First-principles data

According to optB88-vdW//rev-vdW-DF2, the reaction Rh(CH2CHCHCH2)(Cp)* + O* → Rh(CH2CHCHCH)(Cp)* + OH* on Rh(111) (remark: this method puts whole depositions too far uphill) has a reaction energy with each species adsorbed separately of -0.36 eV.

At the r²SCAN+rVV10 level, the reaction SiH2Cl* → SiH2* + Cl* (decomposition of an adsorbed fragment; the group's Cl moves to a surface Si atom that is two bonds from its site, and its Si atom bonds to a surface Si atom that is bonded to its site) at neighbouring atoms of two dimers in one row (Si-SiH2Cl and Si-Cl) on otherwise adsorbate-free Si(001)-(2×1) (lateral cell area of 2.36 nm²) (remark: not checked against measurements) shows an E_rxn to the product, at the best site located of -0.98 eV.

At the rev-vdW-DF2 level, cleavage of Al(C2H5)2F* into Al(C2H5)F* and C2H5* on γ-TiAl(110) terminated by Al (remark: this method puts whole depositions too far uphill) shows a reaction energy with each species adsorbed separately of 0.00 eV.

At the r²SCAN+rVV10//rev-vdW-DF2 level, the reaction cyclo[C(CH3)CH2CH2CH2CH2CH2]* → cyclo[C(CH3)CH2CH2CH2CH2CH]* + H* on Mo(110) (remark: not checked against measurements) shows a reaction energy with each species adsorbed separately of -0.87 eV.

At the r²SCAN+rVV10//rev-vdW-DF2 level, the reaction CH3N(CH3)NH* → N(CH3)2* + NH* on N/Ti-terminated TiN(100) (remark: not checked against measurements) shows a reaction energy with each species adsorbed separately of -0.61 eV.

At the r²SCAN+rVV10 level, the reaction OH* + MeSO3H → O3SMe* + H2O (surface group's replacement) on hydroxylated bixbyite Y2O3(111) (3.1 bridging OH nm⁻²) (lateral cell area of 1.94 nm²) (remark: not checked against measurements; the product isn't quite the equation's) shows a reaction energy ΔE, separated reactants → separated products of -1.56 eV, a reaction energy to the adsorbed product state, referenced to the separated reactants, before desorption of -2.66 eV and a desorption energy of the gaseous product of 1.09 eV.

According to optB88-vdW//r²SCAN+rVV10, the reaction N-H* + Hf(NMe2)4 → N-Hf(NMe2)3* + HNMe2 (Hf(NMe2)4 = tetrakis(dimethylamido)hafnium) at a full inhibitor layer of trichloro(propyl)silane (bound by Si(nPr)Cl3 + H* → SiC3H7Cl2* + HCl; 2.6 per nm²) on a-Si3N4 with 4.3 NH2/nm² and 4.3 NH/nm² (slab cell with a surface area of 1.16 nm²) (remark: not checked against measurements; its edge-sharing tetrahedra may be unusually reactive; one patch of a glass that a learned potential made; the slab has a lower form) has an energy of the adsorbed products relative to the separated reactants of 0.92 eV.

According to optB88-vdW//rev-vdW-DF2, SiCl3F* dissociation to SiCl3* + F* over the Ru/Si-terminated CsCl-type RuSi(110) slab (remark: not checked against measurements) has a reaction energy with each species adsorbed separately of -0.70 eV.

According to optB88-vdW//rev-vdW-DF2, SiH2CH3* dissociation into CH3* and SiH2* on Ru(0001) (remark: not checked against measurements; a bond is so stretched that an adsorbate may be little more than its pieces) has a reaction energy with each species adsorbed separately of 0.44 eV.

According to rev-vdW-DF2//r²SCAN+rVV10, the reaction Br* + H* → HBr(g) (recombinative desorption) at two bonded surface atoms (Ge-Br and Sn-H) on otherwise H-passivated Ge(110) surface (lateral cell area of 1.36 nm²) (remark: not checked against measurements) has an energy change of reaction, final state = separated products of 1.41 eV, a reaction energy, final state = products on the surface before desorption of 1.18 eV and a desorption energy of the gaseous product of 0.23 eV.

According to r²SCAN+rVV10//rev-vdW-DF2, the reaction CH2N* → HCN* + H* on Si/Ti-terminated C54-TiSi2(131) (axes a < b < c) (remark: not checked against measurements; the surface itself rearranges) has a reaction energy with each species adsorbed separately of 0.83 eV.

At the HSE06-D3(BJ)//r²SCAN+rVV10 level, the reaction O-H* + Ru(EtCp)(NC4H4) → O-Ru(NC4H4)* + EtCpH (Ru(EtCp)(NC4H4) = (ethylcyclopentadienyl)(pyrrolyl)ruthenium) on a-TiO2 slab with 4.1 surface OH per nm² (slab cell with a surface area of 1.46 nm²) (remark: not checked against measurements; one patch of a glass that a learned potential made; other bonds change too) shows an overall reaction energy, separated reactants to separated products of 3.28 eV and a desorption energy of the gaseous by-product of 3.22 eV.

According to rev-vdW-DF2, the reaction CH2NH2* → CHNH2* + H* on Al/Co-terminated CoAl(110) (remark: not checked against measurements) has a reaction energy with each species adsorbed separately of -0.33 eV.

According to optB88-vdW//rev-vdW-DF2, Al–Me-amd bond scission in Al(Me-amd)(CH3)* to Al(CH3)* + Me-amd* on the Al/Ni-terminated NiAl(110) slab (Me-amd: N,N'-dimethylacetamidinate) (remark: this method puts whole depositions too far uphill) has a reaction energy with each species adsorbed separately of 0.41 eV.

According to rev-vdW-DF2, *CH3CH(CH3)NCHCHO + *O → *CH3CH(CH3)NCHCO + *OH on Ni(111) (remark: not checked against measurements) has a reaction energy with each species adsorbed separately of -0.02 eV.

At the RPBE//rev-vdW-DF2 level, SiHF2_ad → SiHF_ad + F_ad on δ-Ni2Si (100) (Ni-terminated, axes b < a < c) (remark: not checked against measurements) shows a reaction energy with each species adsorbed separately of 0.80 eV.